Task: estimate the r²SCAN result for ScNiCu4 in F-43m.
Answer: Fermi-level DOS projected onto Sc 3d orbitals (per eV per Sc atom) 1.43, Fermi-level DOS projected onto Ni 3d orbitals (per eV per Ni atom) 0.52 and Fermi-level DOS projected onto Cu 3d orbitals (per eV per Cu atom) 0.21

Task: estimate the r²SCAN result for Ba6InGe2 in Immm.
Answer: Fermi-level DOS projected onto Ba 5d orbitals (per eV per Ba atom) 0.48, Fermi-level DOS projected onto In 5s orbitals (per eV per In atom) 0.031, Fermi-level DOS projected onto In 5p orbitals (per eV per In atom) 1.39, Fermi-level DOS projected onto Ge 4s orbitals (per eV per Ge atom) 0.008 and Fermi-level DOS projected onto Ge 4p orbitals (per eV per Ge atom) 0.76

Task: estimate the r²SCAN result for Mn2RhS4 in Imma.
Answer: Fermi-level DOS projected onto Mn 3d orbitals (per eV per Mn atom) 0.24, Fermi-level DOS projected onto Rh 4d orbitals (per eV per Rh atom) 0.075 and Fermi-level DOS projected onto S 3p orbitals (per eV per S atom) 0.17

Task: estimate the r²SCAN result for Mg2Ni2In in Immm.
Answer: Fermi-level DOS projected onto Ni 3d orbitals (per eV per Ni atom) 0.48, Fermi-level DOS projected onto In 5s orbitals (per eV per In atom) 0.068 and Fermi-level DOS projected onto In 5p orbitals (per eV per In atom) 0.55

Task: estimate the r²SCAN result for ordered Mg0.5Zn0.5Cu in P4/mmm.
Answer: Fermi-level DOS projected onto Cu 3d orbitals (per eV per Cu atom) 0.060 and Fermi-level DOS projected onto Zn 3d orbitals (per eV per Zn atom) 0.006

Task: estimate the r²SCAN result for YTaPt6 in P4/mmm.
Answer: Fermi-level DOS projected onto Y 4d orbitals (per eV per Y atom) 0.026, Fermi-level DOS projected onto Ta 5d orbitals (per eV per Ta atom) 0.50 and Fermi-level DOS projected onto Pt 5d orbitals (per eV per Pt atom) 0.048

Q: What does r²SCAN give for Nb2CoGa3 in P6_3/mmc?
A: The Fermi-level DOS projected onto Nb 4d orbitals (per eV per Nb atom) is 0.65, the Fermi-level DOS projected onto Co 3d orbitals (per eV per Co atom) is 0.97, the Fermi-level DOS projected onto Ga 4s orbitals (per eV per Ga atom) is 0.008 and the Fermi-level DOS projected onto Ga 4p orbitals (per eV per Ga atom) is 0.093.

Q: What does r²SCAN give for Ni5As in C2/m?
A: The Fermi-level DOS projected onto Ni 3d orbitals (per eV per Ni atom) is 1.08, the Fermi-level DOS projected onto As 4s orbitals (per eV per As atom) is 0.060 and the Fermi-level DOS projected onto As 4p orbitals (per eV per As atom) is 0.25.

Q: What does r2SCAN+rVV10 give for BaPd2Bi2 in P2_1/m?
A: The Fermi-level DOS projected onto Ba 5d orbitals (per eV per Ba atom) is 0.45, the Fermi-level DOS projected onto Pd 4d orbitals (per eV per Pd atom) is 0.30, the Fermi-level DOS projected onto Bi 6s orbitals (per eV per Bi atom) is 0.040 and the Fermi-level DOS projected onto Bi 6p orbitals (per eV per Bi atom) is 0.56.

Q: What does r²SCAN give for La2Rh4Ge3As in P-4m2?
A: The Fermi-level DOS projected onto La 5d orbitals (per eV per La atom) is 0.62, the Fermi-level DOS projected onto La 4f orbitals (per eV per La atom) is 0.065, the Fermi-level DOS projected onto Rh 4d orbitals (per eV per Rh atom) is 0.41, the Fermi-level DOS projected onto Ge 4s orbitals (per eV per Ge atom) is 0.035, the Fermi-level DOS projected onto Ge 4p orbitals (per eV per Ge atom) is 0.38 and the Fermi-level DOS projected onto As 4s orbitals (per eV per As atom) is 0.025.

Task: estimate the r²SCAN result for Zr3Cu4Ge4 in Immm.
Answer: Fermi-level DOS projected onto Zr 4d orbitals (per eV per Zr atom) 1.14, Fermi-level DOS projected onto Cu 3d orbitals (per eV per Cu atom) 0.10, Fermi-level DOS projected onto Ge 4s orbitals (per eV per Ge atom) 0.017 and Fermi-level DOS projected onto Ge 4p orbitals (per eV per Ge atom) 0.14

Q: What does r²SCAN give for La2W2Si2C in C2/m?
A: The Fermi-level DOS projected onto La 5d orbitals (per eV per La atom) is 0.27, the Fermi-level DOS projected onto La 4f orbitals (per eV per La atom) is 0.039, the Fermi-level DOS projected onto W 5d orbitals (per eV per W atom) is 0.41, the Fermi-level DOS projected onto Si 3p orbitals (per eV per Si atom) is 0.060 and the Fermi-level DOS projected onto C 2p orbitals (per eV per C atom) is 0.039.